* CaAgTeI [R-3m]: PET-OMat-S+D3(BJ) (machine-learned potential) atomic volume 31.4 Å³ per atom
* CaRu2Al3 [P4/mmm]: PET-OMAD-S (machine-learned potential) single-crystal elastic constant C44 74.77 GPa, Poisson's ratio (Hill) 0.227, polycrystalline P-wave velocity 6.032 km/s, speed of sound (shear waves, polycrystal) 3.584 km/s, Debye temperature derived from elastic moduli 467.9 K
* MnFe3 [Pm-3m]: PBEsol (remark: doubtful) bulk elastic modulus 320 GPa
* orthorhombic LaScO3, +1.6% biaxial strain in (001), no Poisson relaxation: SevenNet-0 (machine-learned potential) energy relative to the unstrained structure 6.994 meV atom⁻¹, average in-plane normal stress (+ tensile, − compressive) 4.972 GPa
* BeHF [I2_12_12_1], (100) biaxial strain, ε = -2%: PET-MAD-S 1.6 (machine-learned potential) atomic volume 10.1 Å³ per atom
* CsKH2Br4 [I422]: PBEsol static dielectric constant ε_0 10.0
* BaSrMgAs2 [Cmc2_1], at a pressure of 1 GPa: r²SCAN atomic volume 29.8 Å³ per atom
* SnGeHgO2Cl2 [Cm]: PBEsol (remark: without LO-TO splitting) maximum zone-center phonon frequency (no LO-TO splitting) 507 cm^-1
* LaTi2MgC [P4/mmm]: HSE06 (remark: doubtful: the cells may be in different spin or electronic states, so their differences needn't come from the stated change; without LO-TO splitting) maximum zone-center phonon frequency (no LO-TO splitting) 530 cm^-1
* In2C3N6 [C2/m], -3% uniaxial strain along [100]: r2SCAN+D4 calculated VBM–CBM gap 1.73 eV
* LuCo2Ge2 [I4/mmm], +1.5% uniaxial deformation along [001]: MACE-MPA-0 (machine-learned potential) energy relative to the unstrained structure 1.292 meV atom⁻¹, uniaxial stress (tension positive) 1.741 GPa
* CaZn7O8 [P3m1], (10-10) biaxial strain, ε = +1.5%: r²SCAN lowest zone-centre optic mode frequency (negative when imaginary) 84.08 cm^-1, average ε_∞ 4.178, directionally averaged long-wavelength refractive index 2.044
* NaLiSeO4 [I-4]: PBEsol directionally averaged long-wavelength refractive index 1.538, n_e − n_o 0.011
* CrMo [Fd-3m], in the VMo lattice: PBEsol calculated VBM–CBM gap 0.00 eV
* Sr2WO5 [C2/c]: PBEsol a 11.31 Å, b lattice parameter 5.649 Å, unit-cell edge length c 7.699 Å, mass density 6.300 g/cc, mean nearest-neighbour distance 2.043 Å, conventional-cell β 109.8 degrees
* ZnCo2In [P4/mmm]: PBEsol+DMFT calculated VBM–CBM gap 0.00 eV